First-principles data

| crystal | space group | case | method | remark | result |
|---|---|---|---|---|---|
| V_O–Cl pair near the Al2O3/In0.5Ga0.5As(001) heterointerface, cation-terminated substrate | - | 0.1 Å into the In0.5Ga0.5As from interface 1, the upper cation-terminated (001) face of In0.5Ga0.5As against Al2O3 | HSE | one site in one model; includes a wider rearrangement of the stack; its depth differs with its charge; not checked against measurements | Cl binding energy at fixed charge state q = 0 (free-atom reference, positive = bound) 1.62 eV; Cl binding energy at fixed charge state q = -1 (free-atom reference, positive = bound) 4.36 eV |
| amorphous Ga-Zn-O with Ga:Zn = 2:1 | - | Zn atom (neighbours O at 1.94, 1.98, 2.05, 2.22 and 2.27 Å; nearest metal Ga at 3.12 Å; 3.34 Å from the defect) at an O vacancy with one H 3.6 Å away (charge 0; as H on metal; the missing O was bonded to 2 Ga and 1 Zn; the metals nearest to the vacant site are Ga at 1.6 Å, Ga at 1.8 Å, Zn at 2.1 Å, Ga at 3.2 Å and Ga at 3.3 Å) | LAK on r2SCAN geometries | not checked against measurements; a learned potential made the glass; the isotropic part lacks core polarization; this form is never the stable one in HSE06 | ⁶⁷Zn isotropic hyperfine parameter A_iso 13.3 MHz; ⁶⁷Zn hyperfine principal value (smallest in magnitude) 11.9 MHz; principal ⁶⁷Zn HFCC (middle in magnitude) 12.5 MHz; zinc-67 principal hyperfine parameter A of largest magnitude 15.4 MHz |
| shorted capacitor of wurtzite Al0.67Sc0.33N (0001) on Mo(110) and under Ru(0001) | - | 8 cation planes thick, ordered alloy with zigzag chains of the rarer cation, bcc Mo and hcp Ru strained to fit the film, abrupt single-domain model | LDA on r2SCAN+rVV10 geometries | not checked against measurements; such voltages were far off in lab checks, mostly with the wrong sign | top-minus-bottom electron barrier asymmetry at D = 0, expressed as a voltage 0.33 V |
| amorphous In-Zn-O with In:Zn = 5:1 | - | O atom (bonded to 2 In and 1 Zn; 2.66 Å from the defect) at an O vacancy holding two H (charge 0; as two H on metals; the missing O was bonded to 3 In; nearest metals In at 2.0 Å, In at 2.3 Å, In at 2.5 Å, Zn at 2.9 Å and In at 3.4 Å) | r²SCAN | not checked against measurements; a learned potential made the glass; with the core hole its sign may differ | O 1s binding energy shift in the initial-state approximation, relative to the O mean in the pristine film -0.36 eV; O 1s binding energy shift without final-state effects, relative to the same atom in the absence of the defect 0.33 eV |
| zinc-blende AsGa | - | Ga_{As}–V_{As} complex, in its lowest form at each charge | r²SCAN | - | lowest principal value of the elastic dipole tensor for q = -1, EF = E_VBM (positive = expansive) -9.2 eV; intermediate principal value of the elastic dipole tensor (positive = expansive) for charge state -1, Fermi level at the VBM -1.1 eV; maximum principal elastic dipole, charge -1, EF − E_VBM = 0 (positive for expansion) 2.5 eV |
| isolated Pd adatom at the A-type step (square microfacet) of Au(111) | - | - | transition-state theory on r2SCAN+rVV10 | this method missed its lab check on barriers | single-path rate of terrace migration by hopping at 25 °C 4.4e+09 s⁻¹; single-path rate of terrace migration by hopping at 100 °C 1.4e+10 s⁻¹; single-path rate of terrace migration by hopping at 250 °C 5.3e+10 s⁻¹ |
| Al3Lu | Pm-3m | interstitial O next to a vacancy of Al, in a hole beside the vacant site | RPBE | not checked against measurements | defect formation energy relative to the lowest-energy O site at the Al-rich limit where a native defect becomes spontaneous 1.51 eV; defect formation energy relative to the lowest-energy O site at the Lu-rich limit where a native defect becomes spontaneous 0.48 eV; E_f − E_f,min for O sites at mid-range chemical potentials 0.90 eV |
| AbA-BcB-AbA-BcB-CaC-AbA-stacked 6L WSe2 | - | sites lettered from the bottom, anions in capitals | r2SCAN+rVV10 | - | interplanar spacing across the van der Waals gap between layers 1 and 2 from the bottom 3.275 Å; interplanar spacing across the van der Waals gap between layers 2 and 3 from the bottom 3.267 Å; interplanar spacing across the van der Waals gap between layers 3 and 4 from the bottom 3.267 Å; interplanar spacing across the van der Waals gap between layers 4 and 5 from the bottom 3.267 Å; interplanar spacing across the van der Waals gap between layers 5 and 6 from the bottom 3.276 Å |